First-principles data

beta-Ga2O3 (space group C2/m), Si on Ga's site next to a vacancy of Ga, charge -1, spin 1/2, on the Ga site with 4 O at a mean 1.84 Å and the Ga site with 4 O at a mean 1.84 Å, about Cs symmetry, nucleus: O with 3 Ga at 2.01 to 2.07 Å, with the most spin; PBEsol on HSE06 geometries (remark: this charge is never the stable one); isotropic hyperfine parameter a for ¹⁷O -24.2 MHz; ¹⁷O axial hyperfine parameter b with A∥ = a + 2b -88.3 MHz; ¹⁷O nuclear quadrupole coupling e²Qq/h -8.02 MHz; Voronoi spin population of the atom 0.599 electrons